4H-SiC, P_Si-Mg_Si, 4H polytype, charge 0, spin 1/2, on the quasi-cubic site of Si and the quasi-cubic site of Si, about C1 symmetry, nucleus: Si with 4 C at 1.87 to 1.89 Å, 1.87 Å from the atom with the most spin by DD-PBE0 on HSE06 geometries (remark: the isotropic part lacks core polarization) -> ²⁹Si isotropic hyperfine coupling constant 24.4 MHz, axial component b of the ²⁹Si hyperfine tensor (A∥ = a + 2b) 0.39 MHz
c-Si, S_Si-Pt_Si, charge -1, spin 1/2, about Cs symmetry, nucleus: Si with 4 Si at 2.36 to 2.37 Å, 5.96 Å from the atom with the most spin, mean of 2 alike by PBEsol on HSE06 geometries (remark: this charge is never the stable one; the isotropic part lacks core polarization) -> ²⁹Si isotropic hyperfine coupling constant -25.2 MHz, axial component b of the ²⁹Si hyperfine tensor (A∥ = a + 2b) -3.40 MHz